Calculated properties

We ran r2SCAN ΔSCF on r2SCAN+rVV10 geometries on a C atom (in C5H5Mg; bonded to H, 2 C and Mg; one of 5 alike) of reacted MgCp2 (split into C5H5Mg (on Ni) and C5H5 (on Ni and Si)) on bare NiSi(010), in the setting Pnma, whose b is the shortest axis (coverage 0.89 per nm²) (remark: its lab check passed, but had no case like this; the thin slab distorts; the surface is metastable, as it has a lower form; other products may be lower; a charge-transfer final state, so the main line may lie higher) and found that its C 1s core-electron binding energy (CEBE) from EF on a scale anchored to one measured line is 284.45 eV.
We ran r2SCAN ΔSCF on r2SCAN+rVV10 geometries on a C atom (in CH3; bonded to 3 H, and to Al of the surface) of reacted ZnMe2 (split into CH3Zn (on O) and CH3 (on Al)) on bare α-Al2O3(0001) (coverage 0.73 per nm²) (remark: its lab check passed, but had no case like this; other products may be lower) and found that its C 1s core-electron binding energy (CEBE) from the adsorbate-free substrate's vacuum level on a scale anchored to one measured line is 287.45 eV.
When a C atom (bonded to 3 H and Al; one of 2 alike) of intact adsorbed AlMe2(OiPr) on amorphous InGaZnO4 bearing 6.9 OH groups per square nanometer (surface concentration Γ = 0.86 nm⁻²) is calculated with PBEsol ΔSCF on r2SCAN+rVV10 geometries (remark: its lab check passed, but had no case like this; one small patch, and a learned potential made the glass; the surface is metastable, as it has a lower form; a bond of the surface opens), the C 1s core-electron binding energy (CEBE) from the adsorbate-free substrate's vacuum level on a scale anchored to one measured line is 288.13 eV.
When a C atom (in CH3; bonded to 3 H, and to 3 Ru of the surface) of reacted Hf(MeCp)2Me(OMe) (split into C13H17HfO (on Ru) and CH3 (on Ru)) on clean Ru(0001) (surface concentration Γ = 0.63 nm⁻²) is calculated with PBEsol ΔSCF on r2SCAN+rVV10 geometries (remark: its lab check passed, but had no case like this; other products may be lower), the C 1s core-electron binding energy (CEBE) from EF on a scale anchored to one measured line is 284.37 eV.
When a C atom (in CH3; bonded to 3 H, and to Si of the surface) of reacted AlMe2Cl (split into CH3AlCl2 (with Cl from the slab, with no bond to the surface) and CH3 (on Si)) on Si(100)-(2×1), with one Cl on each dimer atom (coverage 0.85 per nm²) is calculated with r2SCAN ΔSCF on r2SCAN+rVV10 geometries (remark: its lab check passed, but had no case like this; other products may be lower), the C 1s core-electron binding energy (CEBE) from the adsorbate-free substrate's vacuum level on a scale anchored to one measured line is 289.44 eV.
When a C atom (in C9H24HfN3O3; bonded to H, N, C and O) of the adsorbed product of the step O-Hf(NEtMe)3* + O3 → O-Hf(NEtMe)2(NMeCHMe-OOOH)* (earlier: Hf(NEtMe)4 binds at O-H and loses NEtMe as HNEtMe) on α-cristobalite SiO2(101) slab with single (Q3) silanols at a coverage of 4.9 nm⁻² (surface concentration Γ = 0.61 nm⁻²) is calculated with r2SCAN ΔSCF on r2SCAN+rVV10 geometries (remark: its lab check passed, but had no case like this; the product may have lower forms), the C 1s core-electron binding energy (CEBE) from the adsorbate-free substrate's vacuum level on a scale anchored to one measured line is 292.36 eV.
We ran PBEsol ΔSCF on r2SCAN+rVV10 geometries on a C atom (bonded to H, 2 C and Hf; C-C 1.42 to 1.47 Å, C-Hf 2.47 Å) of intact adsorbed HfCp2Me2 on bare Mo(110) (coverage 0.89 per nm²) (remark: its lab check passed, but had no case like this; partly dissociated, with a bond stretched by over 18%; at best metastable, as a reacted form is lower) and found that its C 1s core-electron binding energy (CEBE) from EF on a scale anchored to one measured line is 284.21 eV.
We ran PBEsol ΔSCF on r2SCAN+rVV10 geometries on a C atom (bonded to H, 2 C and Ru; one of 5 alike) of intact adsorbed RuCp2 on clean W(110) (surface concentration Γ = 0.88 nm⁻²) (remark: its lab check passed, but had no case like this; partly dissociated, with a bond stretched by over 18%) and found that its C 1s core-electron binding energy (CEBE) from EF on a scale anchored to one measured line is 284.61 eV.